First-principles data

According to WC, BaSr3Mg2AsP3 (space group Cm, no. 8) (remark: doubtful: it includes the strain energy of another functional's geometry) has an energy of mixing ΔE_mix (reference states: BaSr3Mg2As4 and BaSr3Mg2P4, both in space group Cm) of 0.661 meV per atom.
According to DFT-LDA, Mg3Zr (space group P4/mmm, no. 123) has an E_f of 0.0 eV atom⁻¹.
According to CHGNet 0.3.0 (machine-learned potential), ZnSiPSb (space group Cc, no. 9) has a volume of 24 A^3/atom.
According to HLE16, LaTiTaO6 (space group P-31c) has a direction-averaged optical dielectric constant of 5.354, a direction-averaged n(0) of 2.314 and a birefringence n∥ − n⊥ relative to the optic axis of -0.221.
According to rVV10, BaAg2PtAu (space group I4mm, no. 107) has a density of states within about 0.2 eV of the Fermi energy of 0.348 states/eV per atom.
At the vdW-DF2 level, H2Ba2SOI2 (space group Cm) (remark: doubtful) shows a hole conductivity effective mass (directional harmonic mean) of 3.147 m_e.
At the DFT-LDA level, Al2B5N6P (space group R3m, no. 160) shows a density of states within about 0.4 eV of the Fermi energy of 0.037 states/eV per atom.
At the SOGGA11 level, Y2Ti2GeSi (space group P4mm) shows a density of states within about 0.2 eV of the Fermi energy of 0.997 states/eV per atom.
According to rVV10, NbZrS3Te (space group P3m1, no. 156) has an E_f of -1.2 eV atom⁻¹.
At the evGW@r2SCAN level, KTaAs2 (space group I-42d, no. 122) (+0.8% (001) biaxial strain) shows a computed bandgap of 1.2 eV.
At the PET-OMat-S (machine-learned potential) level, SnGeSi8 (space group Cm, no. 8) shows a VRH shear modulus G of 51.15 GPa, a modulus of elasticity (Hill average) of 125.4 GPa, a frequency of the highest optical mode at Γ in the computed cell of 485.7 cm-1, an energy of mixing ΔE_mix (reference states: GeSi4 and SnSi4, both in space group C2/m) of 5.221 meV per atom, a ν_VRH of 0.226 and an empirical-model Hv of 7.723 GPa.
At the WC level, SnGe3 (space group P-4m2, no. 115) shows a density of states within about 0.2 eV of the Fermi energy of 0.058 states/eV per atom.